DFT results

At the r2SCAN+rVV10 level, Zr3PtS6Se2 (C2/m, monoclinic) shows a formation energy from the elements of -1.39 eV per atom.

As measured, Si0.5Ge0.5 (alloy, amorphous) has an optical gap of 1.45 eV (film, hydrogenated a-Si,Ge:H, about 50 at.% Ge, glow discharge, Tauc plot). At the evGW0@r2SCAN level, SiGe (P-6m2, hexagonal) (-1.5% isotropic strain within the (10-10) plane) shows a calculated energy band gap of 0.82 eV.

According to PBEsol+DMFT, ilmenite-type LN (R-3, rhombohedral) (+1.8% shear deformation between [1-100] and [0001]) has a max. long-lived d moment (PM state) of 0.038 Bohr magnetons and a largest instantaneous d-shell moment m_inst of 1.365 Bohr magnetons.

According to GGA-PBEsol, rocksalt yttrium mononitride (-1.6% isotropic strain within the (110) plane) has a wavenumber of the lowest-lying optical phonon at the Brillouin zone centre (negative if imaginary) of 172.9 1/cm.

According to HSEsol, TiPdSi (Pnma, orthorhombic) has a calculated energy band gap of 0.00 eV.

According to GGA-PBEsol, CrCdO6I (P-31c, trigonal) (AFM, alternating (0001) planes) has an atomic volume of 12.1 Å3/atom.

At the r²SCAN level, Sc2C3N6 (R-3c) (remark: doubtful) shows a directional harmonic mean hole mass ⟨1/mh*⟩⁻¹ of 1.940 m_0.

At the r²SCAN level, Nb5WCr4 (P4/mmm, tetragonal) shows a density of electronic states g(E) within roughly 0.2 eV on either side of the Fermi level of 0.901 states/eV per atom, a shear modulus (VRH average) of 57.19 GPa, a Young's modulus E in the Hill approximation of 157.8 GPa, a single-crystal elastic constant C11 of 363.4 GPa, a single-crystal elastic constant C12 of 144.9 GPa and a single-crystal elastic constant C13 of 145.3 GPa.

At the MACE-MPA-0 (machine-learned potential) level, In5Ga3As8 (C2/m, monoclinic) shows a bulk elastic modulus of 67 GPa.

At the rVV10 level, chloroform (P63, hexagonal) (at 3 GPa) shows a calculated energy band gap of 4.55 eV.

According to GFN1-xTB (tight binding), Mo3PtS7Te (Pm, monoclinic) (ε_[100] = +1.2%, uniaxial) (remark: doubtful: it relaxed to a cell whose proportions differ from the given one's by over 8%) has an energy relative to the unstrained structure of 0.860 meV/atom and a σ (uniaxial, tension positive) of 1.173 GPa.

According to OFR2, InGeBi (Cm) (on the lattice of InGeSb) has a density of electronic states g(E) within roughly 0.2 eV on either side of the Fermi level of 0.399 states/eV per atom.

According to r²SCAN, CdAl4Sb4Se (R3m, rhombohedral) has an electron band mass of 0.15 m_0.

At the optB88-vdW level, SrAgAl3Ga3 (P4mm) (remark: doubtful) shows a density of electronic states g(E) within roughly 0.2 eV on either side of the Fermi level of 0.236 states/eV per atom.

According to HSE, YScTl2Se4 (P-1) (P2/m order) has a calculated energy band gap of 1.31 eV.

At the GGA-PBEsol level, K6Na6BiSb3 (Cm, monoclinic) shows an atomic volume of 35.3 Å3/atom.

According to r²SCAN, LaYAl2O6 (Imm2, orthorhombic) (ε_[100] = +0.8%, uniaxial) has an atomic volume of 10.6 Å3/atom.

According to SevenNet-l3i5 (machine-learned potential), CdPb2ZnO4 (Imm2, orthorhombic) (at 7.5 GPa) has an atomic volume of 15.6 Å3/atom.

At the GGA-PBEsol level, Rh4Zn3Sb (I4/mmm, tetragonal) shows a formation energy from the elements of -0.46 eV per atom.

At the GGA-PBEsol level, Sn2Pb2SSe3 (P3m1, trigonal) (at 3 GPa) shows an electron band mass of 0.16 m_0.

According to r²SCAN, Ni5AgIn9 (P31m, trigonal) (-1% isotropic strain within the (0001) plane) has an atomic volume of 18.0 Å3/atom.

At the PET-OMat-S (machine-learned potential) level, Ta3W2Si3 (Imm2, orthorhombic) shows an atomic volume of 16.1 Å3/atom.

Measurements on Mo3C2 (phase not stated) find a formation enthalpy of -64 kJ/mol. According to r2SCAN+rVV10, Mo3C2 (P4/mbm) has a formation energy from the elements of 0.23 eV per atom.

According to GGA-PBEsol, MnCd7SeTe7 (Pmm2) has a net spin moment of 0.31 μB per atom.

At the HSE level, In2Al2As3Sb (R3m, rhombohedral) shows a calculated minimum vertical band gap of 0.218 eV.

According to RPA@r2SCAN, MoPd2 (Immm, orthorhombic) has a formation energy from the elements of -0.13 eV per atom.

According to PET-OMAD-S (machine-learned potential), In2Ga4AlP7 (R3m, rhombohedral) (at 3 GPa) has an atomic volume of 20.8 Å3/atom.

According to r²SCAN, PtCuPS2 (Cmc21) has a lattice parameter along the a axis of 3.684 Å, a lattice constant b of 15.70 Å, a length of lattice vector c of 5.732 Å, a crystal density of 7.087 g cm⁻³ and a mean nearest-neighbor separation of 2.214 Å.

According to Stillinger-Weber (force field), Zn4S2SeTe (C2) has a total energy with respect to the I-42m-ordered phase of -6.650 meV/atom.

At the DFT-LDA level, Ir3Au (P4/mmm, tetragonal) shows a density of electronic states g(E) within roughly 0.2 eV on either side of the Fermi level of 0.803 states/eV per atom and a mean carrier speed at the Fermi energy of 5.249 10⁵ m/s.

At the r²SCAN level, CuWO3F2 (P21/m, monoclinic) (at 4 GPa) shows an atomic volume of 12.2 Å3/atom.

According to DFT-LDA, In2Ga4Te3S3 (Cm) has an electron band mass of 0.21 m_0.